DFT results

- silicon (100) (clean p(2×2) buckled-dimer starting surface, added chlorine coverage 10.2 nm⁻²), one impact of a neutral 25 eV Xe atom, perpendicular incidence, target point 0.1 Å from the highest Si, line 1.85 Å from Cl lying 1.0 Å above the top and 0.10 Å from Si lying at the top, substrate at 0 K, snapshot at the projectile's force maximum: r2SCAN molecular dynamics (remark: one trajectory, not a mean) force felt by the impacting particle 20.7 eV/Å, instantaneous distance of the projectile from the nearest silicon atom 2.04 Å, signed depth of the projectile from the uppermost host atom (positive downward) -1.86 Å, kinetic energy carried by the projectile 9.01 eV
- reaction Zr(cyclo[CCHCHCHCH])CpCl2* → ZrCpCl2* + cyclo[CCHCHCHCH]* on Si-terminated ZrSi2(021) (axes c < a < b): rev-vdW-DF2 (remark: this method missed its lab check; the saddle has no imaginary mode on a rigid slab; the barrier may be too low, as DFT didn't follow the whole path; DFT didn't follow the whole path) activation energy from the adsorbed reactant 1.37 eV
- cubic BAs (space group F-43m), Ti on B's site, net spin 1 μB at charge 0 and 2 μB at charge -1: DD-r2SCAN (remark: such values missed their lab check) photon energy of vertical emission on electron capture at charge 0, if radiative 0.53 eV, E_opt (vertical), electron photoionization to the conduction band from charge -1 0.59 eV, vertical optical emission energy, defect to valence band, charge -1 before capture 1.29 eV, Franck-Condon photoionization energy for hole release from charge 0 1.35 eV
- 4H-carborundum, Sc–vacancy defect pair (Sc_Si–V_C), 4H phase, q = -1, C and Si lattice sites with 4 C–Si distances of 1.88–1.90 Å and 4 Si–C distances of 1.88–1.89 Å, respectively: r²SCAN (remark: such values missed their lab check; the ground state's spin is unsure) C 1s BE(defective) − BE(pristine), initial state only, 2-atom mean for the lower-valued of 2 kinds of site at 2.6 Å from the defect centre -1.25 eV, initial-state ΔE_B(C 1s) w.r.t. perfect crystal (one atom at r = 2.6 Å from defect center, higher-valued of 2 site types at this r) -1.14 eV, C 1s binding energy shift relative to defect-free bulk in the initial-state approximation (single atom 2.9 Å from the defect centre) -0.30 eV, C 1s binding energy shift relative to defect-free bulk in the initial-state approximation (single atom 3.0 Å from the defect centre) 0.21 eV, C 1s binding energy shift relative to defect-free bulk in the initial-state approximation (single atom 3.1 Å from the defect centre) 0.20 eV, ΔE_B(C 1s) relative to the perfect crystal (initial state, mean of 2 atoms 3.7 Å from the defect centre) -0.11 eV
- hexagonal La2O3 (space group P-3m1), Co on La's site, charge +1, spin 5/2, about C3v symmetry, nucleus: La with 7 O at 2.36 to 2.67 Å, 3.99 Å from the atom with the most spin, mean of 6 alike: HSE06 (remark: hardly checked against measurements for such a metal; the isotropic part lacks core polarization) ¹³⁹La isotropic hyperfine coupling constant 3.05 MHz, lanthanum-139 axial hyperfine parameter b (with A∥ = a + 2b) 0.89 MHz
- Ca/Nb co-substituted wurtzite GaN with cation-site fractions of 8.33% Ca and 4.17% Nb, zero external stress, random alloy modelled by one Ga42Ca4Nb2N48 SQS: HSE06 (remark: not checked against measurements) clamped static relative permittivity perpendicular to the c axis 10.06, static relative permittivity ε_r along c at constant strain 11.30
- amorphous In-Ga-Zn oxide (In:Ga:Zn = 5:1:3), nearest metal to an H on metal at interstitial H (charge -1): LAK ΔSCF on r2SCAN geometries (remark: not checked against measurements; a learned potential made the glass; without the cell's charged background, about 0.2 eV higher per unit of positive charge; some sites include a lasting rearrangement of the glass; most sites probably have a lower form) minimum Zn 2p core-level shift (CLS) across 11 Zn sites, referenced to the mean Zn binding energy in the defect-free film -0.33 eV, Zn 2p core-level binding energy shift relative to the Zn average in the defect-free film (maximum over 11 sites where the atom is Zn) 0.16 eV, mean Zn 2p binding-energy shift of the 4 sites coordinated by 3 O and 1 H, referenced to the mean for Zn in the defect-free film -0.06 eV, mean Zn 2p binding-energy shift of the 7 sites coordinated by 4 O and 1 H, referenced to the mean for Zn in the defect-free film -0.07 eV
- tetragonal diplatinum silicide (Pt2Si) (space group I4/mmm), interstitial O atom (O_i): GGA-PBEsol (remark: not checked against measurements) relative formation energy of O (most stable site = 0) under extreme Pt-rich conditions, at which a native defect forms at no energy cost 0.34 eV
- tetragonal rutile tin(IV) oxide, Cu at the Sn position (Cu_Sn), spin state with total moment 3 μB for defect charge 0 and 2 μB for defect charge -1: HSE06 (remark: the spin is unsure; such energies were too low in their lab check) photon energy of vertical emission on electron capture at charge 0, if radiative 0.98 eV, Franck-Condon photoionization energy for hole release from charge 0 1.88 eV
- monoclinic HfO2(-111) bearing 2.3 terminal OH and 2.3 bridging OH per nm² (hydroxylated), reaction O-H* + TiF4 → O-TiF3* + HF (first ligand exchange), 1.31 nm² supercell: transition-state theory on RPBE//r2SCAN+rVV10 (remark: r2SCAN+rVV10 missed its lab check on barriers) log10 of the rate constant (s⁻¹) for reaction from the adsorbed state at 100 °C 1.7, log10 of the rate constant (s⁻¹) for reaction from the adsorbed state at 200 °C 4.1, log10 of the rate constant (s⁻¹) for reaction from the adsorbed state at 300 °C 5.7, log10 of the rate constant (s⁻¹) for reaction from the adsorbed state at 400 °C 6.7
- a-InGaZnO (In:Ga:Zn = 1:2:1), O atom (bonded to 1 In, 1 Ga and 2 Zn; 2.87 Å from the defect) at interstitial H (charge -1; as a hydroxyl; nearest metals In at 2.5 Å, Zn at 2.6 Å, In at 2.7 Å, In at 2.7 Å and Zn at 2.8 Å): HSE06 on r2SCAN geometries (remark: such values missed their lab check; a learned potential made the glass; it may ionize in a larger cell; metals trap two of the electrons, and in HSE06 such forms are almost never as stable as charge +1; includes a lasting rearrangement of the glass) C_Q(¹⁷O) 3.83 MHz
- an O vacancy with added H near the interface of amorphous HfO2 on amorphous In2O3, 5.4 Å into the amorphous HfO2 from interface 1: r²SCAN (remark: one site in one model; the defect moves or rebonds away from this site; a lower structure may be missing; the passivant doesn't stay bonded at the defect; includes a wider rearrangement of the stack; not checked against measurements) H binding energy relative to interstitial H 5.4 Å into a-HfO2, positive if bound, E_F at the VBM of a-In2O3 0.14 eV, E_b(H) referenced to H interstitial 5.4 Å inside a-HfO2, bound > 0, E_F = midgap of a-In2O3 0.14 eV, binding energy versus interstitial H 5.4 Å into amorphous HfO2, positive if bound, n-type limit with E_F at the a-In2O3 CBM 0.14 eV
- 2H-MoTe2 (P63/mmc) with C on 2.08% of the Te sites (5.4×10²⁰ cm⁻³), bulk layered crystal, periodic array of neutral dopants, at the undoped r2SCAN+rVV10 lattice, no spin-orbit coupling: TASK on r2SCAN+rVV10 geometries (remark: not checked against measurements) normalised unfolded VB group velocity vs. the undoped VB, at the one-hole-per-dopant Fermi level 0.33, spectral weight retained by the unfolded valence band at the level one hole per dopant would reach 55 %, C-projected weight of the valence band at the energy reached by one hole per dopant 1.1 %, replaced-atom fraction of the undoped host valence band at the level that one hole per dopant would reach 0.6 %
- gaseous S(OH)(OtBu), name: (tert-butoxo)(hydroxo)sulfur: ωB97M-V//ωB97X-D3(BJ) energy of the relaxed cation relative to the cation at the neutral geometry -0.62 eV
- a-InZnO (In:Zn = 1:1), O atom (neighbours Zn at 2.03 Å (which has 4 O), In at 2.18 Å (4 O), In at 2.42 Å (5 O), In at 2.42 Å (6 O); 2.07 Å from the defect) at an O vacancy (charge +2; the missing O was bonded to 1 In and 2 Zn; nearest metals Zn at 2.0 Å, Zn at 2.1 Å, In at 2.2 Å, Zn at 3.4 Å and Zn at 3.6 Å), spectral broadening 1 eV, measured ZnO peak used as the energy calibration standard: r2SCAN with half a core hole (remark: not checked against measurements; a learned potential made the glass) absolute height of the 1st of 3 peaks in the oxygen K-edge absorption spectrum 0.93 Mb, peak absorption cross section at the oxygen K edge (2nd peak out of 3) 0.86 Mb, O K-edge NEXAFS cross section at the 3rd of 3 maxima 0.77 Mb
- an extra Nb atom in amorphous TaN, relaxed from the largest voids, mean over sites: PBEsol on r2SCAN geometries (remark: not checked against measurements; a learned potential made the glass; an estimate, as the glass settled further at some sites) solution energy with bulk niobium as the reference state -0.14 eV